C40 titanium disilicide [P6_222] by PBEsol+DMFT -> largest lasting moment of a d shell in the paramagnet 0.052 μB, largest instantaneous moment of a d shell 1.636 μB, mass enhancement of the quasiparticles 1.094
Ca2CrTaO6 [C2/m], neutral Cr-on-Ca antisite, 40-atom cell by PBEsol+DMFT (remark: not the ground state) -> largest lasting moment of a d shell in the paramagnet 3.893 μB, largest instantaneous moment of a d shell 3.949 μB
monoclinic CuMnBiSe3 [P2_1/m], (0 1 0) face, film 7.9 angstroms in thickness by PBEsol+DMFT (remark: not the ground state) -> largest lasting moment of a d shell in the paramagnet 4.786 μB, largest instantaneous moment of a d shell 4.809 μB
cubic Ba4FeBi3O12 [Im-3m], neutral oxygen monovacancy (next to 2 Bi), supercell size: 40 atoms by PBEsol+DMFT -> largest lasting moment of a d shell in the paramagnet 4.386 μB, largest instantaneous moment of a d shell 4.461 μB